DFT results

Formula; Space group; Case; Method; Remark; Result
intermediate 2 for H3O⁺-promoted hydrolysis of the Si–N bond of SiF3–NHBH2, a cluster model of SiBN, in water; -; "3 further explicit waters, etchant at 1 mol/L, associative path; at this point: adduct"; ωB97M-V/SMD//B3LYP-D4; -; "Si-N Wiberg bond order (bond to the leaving group) 0.64; intrinsic atomic orbital charge on the central Si 1.95 e; intrinsic atomic orbital charge on the leaving N -0.94 e"
hydroxylated m-ZrO2(-111) at a bridging OH coverage of 4.5 nm⁻²; -; "surface O atom (bonded to H and Zr; accepting an H bond from O; 0.4 Å above the adsorbate-free surface's top heavy atom) beside intact adsorbed MeSO3H, coverage 0.75 × 10¹⁴ cm⁻²"; r2SCAN ΔSCF on r2SCAN+rVV10 geometries; "its lab check passed, but had no case like this; at best metastable, as a reacted form is lower; a bond of the surface opens"; "core-level O 1s binding energy (from the vacuum level of the adsorbate-free surface, calibrated to one measured line) 535.38 eV; core-level O 1s binding-energy shift (relative to the substrate's own line) 0.72 eV; initial-state part of the O 1s shift (relative to the substrate's own line) -0.30 eV; final-state (screening) part of the O 1s shift (relative to the substrate's own line) 1.02 eV"
ZnO (hexagonal, P63mc) with 6.25% Mo occupancy on the Zn site (2.6×10²¹ cm⁻³); -; neutral dopants repeated periodically, r2SCAN lattice constants of the undoped host, site symmetry m (Cs), SOC neglected; HSE06 on r2SCAN geometries; "not checked against measurements; another form is close in energy, and other methods may prefer it"; Fermi level above the conduction band edge (undoped host with as many electrons in jellium) 1.854 eV
initially bare Si0.5Ge0.5(100), with buckled dimers (p(2×2)), after adsorbing 3.3 O per nm²; -; removal of one surface atom as SiO(g), 1.23 nm² cell; rev-vdW-DF2//r2SCAN+rVV10; "not checked against measurements; a rebuilt layer, which a real surface needn't reach; an upper bound; one random arrangement of the alloy"; removal energy (at the easiest site found, with any ligands taken from the surface) 3.06 eV
O diffusion into the Ru(10-11) surface; -; most weakly bound atom of a 10.6 atoms/nm² O adlayer (7 per cell), the rest remaining adsorbed, from its most stable subsurface site within 2.15 Å of the surface to its most stable site at a depth of 2.15–4.3 Å; r2SCAN+rVV10 on rescaled rev-vdW-DF2 geometries; "not checked against measurements; a host atom moved far off its site"; overall barrier (without zero-point energy) 2.19 eV
ZrO2:(Y,V) in the polar Pca2₁ phase, on 6.25% and 6.25% of cation sites respectively; -; 0 GPa, Zr28Y2V2O64 quasirandom supercell, single configuration, single domain, 1-axis on the long axis, 3-axis on the polarization vector as defined from cubic fluorite; DFT-LDA; "not checked against measurements; functionals disagree widely"; piezoelectric constant d33,f of a clamped film (along c) -5.31 pm/V
HfO2:(Ga,V) in the polar Pca2₁ phase, on 9.38% and 9.38% of cation sites respectively; -; 0 GPa, Hf26Ga3V3O64 quasirandom supercell, single configuration; DFT-LDA; not checked against measurements; mean optical permittivity 5.60
elementary step Ni(CH2CHCH2)2* → Ni(CH2CHCH2)* + CH2CHCH2* on NiAl(110) (Al/Ni termination) precovered with 10.7 H per nm²; -; A = 0.94 nm²; optB88-vdW//rev-vdW-DF2; "the same calculation in rev-vdW-DF2 missed its lab check on clean surfaces' barriers; the layer rearranges into a higher form than its reference, and a lower one may exist"; "activation barrier from the adsorbed reactant 0.00 eV; energy of the transition state relative to the gas-phase reactant -0.93 eV; energy of the transition state less that on the clean surface, both relative to the gas 0.03 eV"
scission of surface-bound CHC into surface-bound CH and a carbon adatom on the Al termination of Ni2Al3(10-11); -; -; RPBE//rev-vdW-DF2; -; activation barrier from the adsorbed reactant 1.39 eV
gas-phase abstraction Rh(MeCp)(chd) + Br → Rh(cyclo[CH2CHCHCHCHCH])(MeCp) + HBr; -; chd: 1,3-cyclohexadiene; r2SCAN-D4//ωB97X-D3(BJ); "the same calculation in ωB97M-V missed its lab check on activation energies; the saddle lies below the separated products"; activation enthalpy at 298 K (from separated reactants, doublet path) -58.5 kJ/mol
amorphous Ga-Zn oxide (Ga:Zn = 1:1); -; "Zn atom (bonded to 4 O; 2.77 Å from the defect) at an O vacancy (charge +2; the missing O was bonded to 1 Ga and 3 Zn; nearest metals Ga at 2.1 Å, Zn at 2.7 Å, Zn at 2.8 Å, Zn at 2.9 Å and Ga at 3.2 Å)"; DFT (r2SCAN); "such values missed their lab check; a learned potential made the glass; includes a lasting rearrangement of the glass"; "quadrupole coupling C_Q of ⁶⁷Zn -17.9 MHz; field-gradient asymmetry η 0.73"
antipolar orthorhombic (Pbca) HfO2 with Sn on 6.25% of the cation sites; -; clamped to the polar phase's (111) plane at -2% biaxial strain, in its own lowest orientation, one quasi-random Hf30Sn2O64 cell; HSE06 on r2SCAN+rVV10 geometries; not checked against measurements; energy relative to the polar Pca21 film -23.0 meV per formula unit
AlSb (F-43m) with Cd on 3.12% of the Al sites (5.4×10²⁰ cm⁻³); -; periodic array of neutral dopants, at the undoped r2SCAN+rVV10 lattice, no spin-orbit coupling; HSE06 on r2SCAN geometries; not checked against measurements; "Fermi level below the valence band edge (undoped host with as many holes in rigid bands) 0.177 eV; density of states at the Fermi level (undoped host with as many holes in rigid bands) 4.6e+21 per eV per cm³"
amorphous oxide of In and Ga in the atomic ratio 3:1; -; "O atom (bonded to 4 In; 2.98 Å from the defect) at interstitial H (charge -1; as a hydroxyl; nearest metals In at 2.6 Å, In at 2.6 Å, In at 2.7 Å, In at 2.7 Å and In at 3.1 Å)"; HSE06 on r2SCAN geometries; "such values missed their lab check; a learned potential made the glass; metals trap two of the electrons, and in HSE06 such forms are almost never as stable as charge +1; includes a lasting rearrangement of the glass"; quadrupole coupling C_Q of ¹⁷O 1.97 MHz
[Bi(C2H6O7P2)(H2O)6]⁺(aq) ⇌ [Bi(C2H5O7P2)(H2O)4](aq) + 2 H2O + H⁺(aq); -; ligand, in any protonation state: 1-hydroxyethane-1,1-diphosphonate; r2SCAN-D4/SMD//B3LYP-D4 with no outer waters and a literature proton hydration energy; "the same calculation in ωB97M-V/SMD missed its lab check; the method's mean absolute error on like measurements is 4.0 log units"; pKa at 25 °C 0.0
reaction Cu(P(CH3)3)(acac)* → Cu(CH3C(O)CHC(CH2)O)(P(CH3)3)* + H* on Al-terminated θ-CuAl2(001) precovered with 2.7 CH3CH(CH2)CH3 per nm²; -; 1.83 nm² cell, acac: acetylacetonate; r2SCAN+rVV10//rev-vdW-DF2; "the same calculation in rev-vdW-DF2 missed its lab check on clean surfaces' barriers; the surface itself rearranges; the layer rearranges into a higher form than its reference, and a lower one may exist; the search may have missed a lower arrangement of the layer"; "energy of the transition state relative to the gas-phase reactant -2.34 eV; energy of the transition state less that on the clean surface, both relative to the gas -0.18 eV"
Ti(0001) (clean surface); -; ordered monolayer of the phosphonic acid C10H6F17O3P (R-PO(OH)2 → RPO3H* + ½ H2, R = 1H,1H,2H,2H-perfluorodecyl), grafting density 2.25 molecules/nm², 1 per simulation cell; rev-vdW-DF2; "r2SCAN+rVV10's magnetism here may be an artefact; without spin, though the layer may be magnetic"; "number of gauche bonds in the tails 0 per cell; mean number of bonds to the surface 6 per molecule; mean bond length from the molecule's O to the surface's Ti 2.26 Å"
ZrHfO4; No. 7; aluminum on the zirconium site paired with fluorine on the oxygen site, polar orthorhombic phase, Hf and Zr in alternate (001) planes, charge +1, spin 1/2, on the O site with 2 Hf and 1 Zr at a mean 2.11 Å, about C1 symmetry, nucleus: F with 2 Hf at 2.11 to 2.26 Å and 1 Al at 2.29 Å, part of the defect, 2.92 Å from the atom with the most spin; r2SCAN on HSE06 geometries; "a lower, rearranged state exists; in a test radical the isotropic part was over 25% off the all-electron value"; "isotropic ¹⁹F hyperfine coupling a -8.74 MHz; axial ¹⁹F hyperfine coupling b (A∥ = a + 2b) 1.68 MHz"
reaction RhCp(CO)2* + H* → Rh(CO)2* + CpH* on Rh(100); -; -; optB88-vdW//rev-vdW-DF2; "the same calculation in rev-vdW-DF2 missed its lab check; an adsorbate's ring lies on the surface, and has nearly left its metal; the saddle is only one stage's, and another may be higher; DFT didn't follow the whole path"; activation barrier from the separately adsorbed reactants 1.00 eV
vacant Si site near the boundary between SiO2 and a Si(111) substrate; -; d = 3.8 Å into Si from interface 2, 4 bonded Si neighbours; HISS; "one site in one model; the defect moves or rebonds away from this site; a nearby site is lower; a lower state of another sort isn't counted; includes a wider rearrangement of the stack; the same calculation in HSE06 missed its lab check"; transition level above valence band of Si (+2/0) 0.49 eV
anatase TiO2; No. 141; copper on the titanium site, spin magnetic moments of 3 and 2 μB in charge states 0 and -1, respectively; HISS + one-dimensional multiphonon theory with HSE06 coupling; "the same atoms are lower as another defect; a real capture probably passes through an excited state; the host also self-traps holes; near or past the s-wave limit, so it only shows fast capture; such values missed their lab check badly, and real capture can be far faster"; direct multiphonon capture cross-section at 300 K (hole capture at charge -1) 3.3e-14 cm²
hydroxylated wurtzite ZnO(10-10), with 3.0 terminal OH, 3.0 bridging OH and 3.0 H2O per nm²; -; reaction O-H* + MoO2Cl2 → O-MoO2Cl* + HCl (first ligand exchange), 1.34 nm² cell; r2SCAN+rVV10; "not checked against measurements; includes a rearrangement of the surface; other bonds change too"; adsorption energy before reaction (negative if bound) -1.34 eV
OH-containing amorphous SiO2 (OH/Si molar ratio 1/6, cell composition Si36O75H6); -; reaction Si-OH + H2S → Si-SH + H2O of one molecule with one Si-OH bond, for a representative 1.61 Å bond between the Si under attack (bound to 4 O) and the leaving-group O (bound to 1 H and 1 Si, bond angle 117°); PBE0-D3(BJ) on r2SCAN+rVV10 geometries; "barely checked against measurements; the glass is a bond-switching model; probably about 0.2 eV too low, to judge by coupled cluster on molecules; the highest of 2 saddles; a higher saddle may lie on the way"; "transition-state energy (relative to the free gas and the empty glass) 1.55 eV; activation barrier (from the molecule's lowest state beside the bond) 1.82 eV"
stibnite Sb2S3; -; interstitial carbon atom; r2SCAN+rVV10 with HSE06 band edges; "a lower state may be missing; such peaks were too low in GaN"; emission peak if radiative (hole capture at charge +3) 0.53 eV